{"formula": "B-doped layered hexagonal AlN (20.8% of cation sites, layers held flat)", "case": "unstressed, disorder represented by a single Al38B10N48 quasirandom cell", "xc": "r2SCAN+rVV10", "cell volume normalised by the number of cation sites [Å³]": 18.67, "c/a ratio": 1.448}
{"formula": "HfO2 in the tetragonal P42/nmc structure with Ta replacing 3.12% of the cations and N replacing 1.56% of the anions", "case": "unstressed, disorder represented by a single Hf31TaO63N quasirandom cell", "xc": "r2SCAN+rVV10", "remark": "the tetragonal cell is distorted, and is tetragonal only on average; the atoms moved further after the cell was relaxed, which leaves some stress", "cell volume normalised by the number of cation sites [Å³]": 33.21}
{"formula": "Pca2₁ HfO2 with 6.25% Bi on cation sites, compensated by vacancies on 1.56% of O sites", "case": "zero stress, one Hf30Bi2O63 SQS supercell, best unconstrained minimum-energy path found for switching 32 f.u.", "xc": "r2SCAN+rVV10", "average volume per cation in the transition-state structure [Å³]": 33.28, "calculated energy gap (at the transition state) [eV]": 3.01}
{"formula": "sphalerite-structure AlN substituted with oxygen on 6.25% of the anion sites and compensating metal vacancies on 2.08% of the cation sites", "case": "unstrained Al47N45O3 supercell", "xc": "r2SCAN+rVV10", "cell volume normalised by the number of cation sites [Å³]": 20.74}
{"formula": "Pca2₁ ZrO2 with 6.25% Lu on cation sites, compensated by vacancies on 1.56% of O sites", "case": "unstressed, one Zr30Lu2O63 SQS, uniform polarization inversion, SA-type oxygen displacement across the cation planes, Pbcm structure on the path", "xc": "r2SCAN+rVV10", "average volume per cation in the transition-state structure [Å³]": 33.31, "calculated energy gap (at the transition state) [eV]": 3.49}
{"formula": "tetragonal (P42/nmc) HfO2 with Sc on 6.25% of the cation sites and compensating vacancies on 1.56% of the O sites", "case": "clamped to the polar phase's (111) plane at -1% biaxial strain, in its own lowest orientation, one quasi-random Hf30Sc2O63 cell", "xc": "r2SCAN+rVV10", "remark": "the tetragonal cell is distorted, and is tetragonal only on average", "cell volume normalised by the number of cation sites [Å³]": 33.08, "in-plane film stress, averaged over the two in-plane directions (tensile > 0) [GPa]": 0.6}
{"formula": "Gd-substituted wurtzite AlN (4.17% cation-site substitution)", "case": "unstressed, disorder represented by a single Al46Gd2N48 quasirandom cell", "xc": "r2SCAN+rVV10", "cell volume normalised by the number of cation sites [Å³]": 21.31, "c/a ratio": 1.599, "average internal parameter u": 0.3822}
{"formula": "t-phase ZrO2 (space group P42/nmc) with 12.5 cation% Te", "case": "unstressed, disorder represented by a single Zr28Te4O64 quasirandom cell", "xc": "r2SCAN+rVV10", "cell volume normalised by the number of cation sites [Å³]": 34.65}
{"formula": "wurtzite AlN with silicon substituted on 6.25% of cation sites and a compensating cation-vacancy concentration of 2.08% of cation sites", "case": "(0001) thin film under +2% biaxial strain, one quasirandom Al44Si3N48 supercell", "xc": "r2SCAN+rVV10", "cell volume normalised by the number of cation sites [Å³]": 21.18, "c/a ratio": 1.555, "average internal parameter u": 0.3871, "in-plane film stress, averaged over the two in-plane directions (tensile > 0) [GPa]": 8.7}
{"formula": "monoclinic (P21/c) HfO2 with Gd on 6.25% of the cation sites and compensating vacancies on 1.56% of the O sites", "case": "clamped to the polar phase's (111) plane at 0% biaxial strain, in its own lowest orientation, one quasi-random Hf30Gd2O63 cell", "xc": "r2SCAN+rVV10", "remark": "the monoclinic phase is strongly distorted", "cell volume normalised by the number of cation sites [Å³]": 35.22, "in-plane film stress, averaged over the two in-plane directions (tensile > 0) [GPa]": 3.2}
{"formula": "gallium and tantalum co-doped tetragonal-phase Hf0.5Zr0.5O2 (P42/nmc), at 6.25% and 6.25% of cation sites, respectively", "case": "unstressed, disorder represented by a single Hf14Zr14Ga2Ta2O64 quasirandom cell", "xc": "r2SCAN+rVV10", "cell volume normalised by the number of cation sites [Å³]": 33.29}
{"formula": "Gd-doped layered hexagonal AlN (16.7% of cation sites, layers held flat)", "case": "-1% biaxial strain relative to the wurtzite phase's (0001) plane, one Al40Gd8N48 SQS cell", "xc": "r2SCAN+rVV10", "cell volume normalised by the number of cation sites [Å³]": 21.57, "c/a ratio": 1.527, "in-plane film stress, averaged over the two in-plane directions (tensile > 0) [GPa]": -27.4}
{"formula": "Ce:ZrO2 (tetragonal P42/nmc, 12.5 cat.% Ce, clustered on adjacent cation sites)", "case": "unstrained Zr28Ce4O64 supercell", "xc": "r2SCAN+rVV10", "cell volume normalised by the number of cation sites [Å³]": 34.40}
{"formula": "tetragonal (P42/nmc) Hf0.5Zr0.5O2 with Gd on 6.25% of the cation sites and compensating vacancies on 1.56% of the O sites", "case": "stress-free, one quasi-random Hf15Zr15Gd2O63 cell", "xc": "r2SCAN+rVV10", "cell volume normalised by the number of cation sites [Å³]": 33.61}
{"formula": "Ce-doped antipolar orthorhombic Pbca HfO2 with 37.5% of the cation sites occupied by Ce", "case": "unstressed, disorder represented by a single Hf20Ce12O64 quasirandom cell", "xc": "r2SCAN+rVV10", "cell volume normalised by the number of cation sites [Å³]": 36.03}
{"formula": "(Mg, Hf)-codoped w-AlN with Mg on 16.7% and Hf on 16.7% of cation sites", "case": "(0001) thin film under +3% biaxial strain, one quasirandom Al32Mg8Hf8N48 supercell", "xc": "r2SCAN+rVV10", "cell volume normalised by the number of cation sites [Å³]": 23.30, "c/a ratio": 1.454, "average internal parameter u": 0.4075, "in-plane film stress, averaged over the two in-plane directions (tensile > 0) [GPa]": 8.2}
{"formula": "Sc-substituted wurtzite AlN (41.7% cation-site substitution)", "case": "(0001)-oriented film at 0% epitaxial strain, biaxial, one Al28Sc20N48 special quasirandom structure, uniform switching through the hexagonal layered (h-BN-type) phase", "xc": "r2SCAN+rVV10", "average volume per cation in the transition-state structure [Å³]": 21.25, "c/a at the transition state": 1.356, "calculated energy gap (at the transition state) [eV]": 1.54}
{"formula": "Pca21-phase HfO2 doped with 6.25% Y and 3.12% Ce (cation-site basis) and containing 1.56% compensating O vacancies (O-site basis)", "case": "unstressed, a single quasi-random Hf29Y2CeO63 supercell, uniform P reversal in which polar and spacer layers trade places", "xc": "r2SCAN+rVV10", "remark": "another path to the same state is lower", "average volume per cation in the transition-state structure [Å³]": 35.67, "calculated energy gap (at the transition state) [eV]": 2.17}
{"formula": "Pca2₁ ZrO2 with 18.8% Sb on cation sites, compensated by vacancies on 4.69% of O sites", "case": "zero stress, one Zr26Sb6O61 SQS supercell, best unconstrained minimum-energy path found for switching 32 f.u.", "xc": "r2SCAN+rVV10", "average volume per cation in the transition-state structure [Å³]": 34.71, "calculated energy gap (at the transition state) [eV]": 2.51}
{"formula": "wurtzite Al0.67Sc0.33N with silicon substituted on 6.25% of cation sites and a compensating cation-vacancy concentration of 2.08% of cation sites", "case": "unstressed, disorder represented by a single Al28Sc16Si3N48 quasirandom cell", "xc": "r2SCAN+rVV10", "cell volume normalised by the number of cation sites [Å³]": 22.90, "c/a ratio": 1.545, "average internal parameter u": 0.3947}
{"formula": "layered hexagonal (held flat) AlN with Sc on 33.3% of the cation sites", "case": "stress-free, one quasi-random Al32Sc16N48 cell", "xc": "r2SCAN+rVV10", "cell volume normalised by the number of cation sites [Å³]": 21.79, "c/a ratio": 1.249}
{"formula": "antipolar orthorhombic (Pbca) HfO2 with Ca on 3.12% of the cation sites and compensating vacancies on 1.56% of the O sites", "case": "clamped to the polar phase's (111) plane at +2% biaxial strain, in its own lowest orientation, one quasi-random Hf31CaO63 cell", "xc": "r2SCAN+rVV10", "cell volume normalised by the number of cation sites [Å³]": 34.00, "in-plane film stress, averaged over the two in-plane directions (tensile > 0) [GPa]": 8.1}
{"formula": "wurtzite GaN with Sc on 16.7% of the cation sites", "case": "(0001) film at +3% biaxial strain, one quasi-random Ga40Sc8N48 cell, lowest unconstrained path found for polarization reversal in 48 formula units", "xc": "r2SCAN+rVV10", "average volume per cation in the transition-state structure [Å³]": 24.60, "c/a at the transition state": 1.536, "calculated energy gap (at the transition state) [eV]": 2.09}
{"formula": "polar orthorhombic (Pca21) Hf0.5Zr0.5O2 with Ti on 6.25% of the cation sites", "case": "stress-free, one quasi-random Hf15Zr15Ti2O64 cell, uniform polarization reversal through the tetragonal structure", "xc": "r2SCAN+rVV10", "average volume per cation in the transition-state structure [Å³]": 33.45, "calculated energy gap (at the transition state) [eV]": 3.60}